Q: What does r2SCAN meta-GGA give for Na4BeAlSi4O12Cl [I-4]?
A: The bandgap (r2SCAN, SOC not included) is 5.34 eV.